Simulation summary

Formula; Case; Theory; Remark; Result
amorphous Si3N4 with 4.3 NH2 and 4.3 NH per nm²; N atom (bonded to 2 C and Hf, and to Si of the surface) of intact adsorbed Hf(NMe2)4, coverage 0.86 per nm²; r2SCAN ΔSCF on r2SCAN+rVV10 geometries; "its lab check passed, but had no case like this; one small patch, and a learned potential made the glass; the surface is metastable, as it has a lower form; a bond of the surface opens"; "N 1s XPS peak position on a binding-energy scale zeroed at the adsorbate-free surface's vacuum level and calibrated with one measured line 403.57 eV; ΔBE(N 1s) vs. the substrate peak 2.55 eV; initial-state contribution to the N 1s core-level shift relative to the substrate peak 2.36 eV; N 1s final-state shift vs. the substrate line 0.19 eV"
a-SiO2 (4.1 OH/nm²); "N atom (in C2H8N, which has no bond to the surface; bonded to 2 H and 2 C; donating 2 H bonds to O) of reacted HNMe2 (turned into C2H8N (with H from the slab, with no bond to the surface)), adsorbed at an areal density of 0.69/nm²"; r2SCAN ΔSCF on r2SCAN+rVV10 geometries; "its lab check passed, but had no case like this; one small patch, and a learned potential made the glass; the surface is metastable, as it has a lower form; other products may be lower"; N 1s XPS peak position on a binding-energy scale zeroed at the adsorbate-free surface's vacuum level and calibrated with one measured line 406.92 eV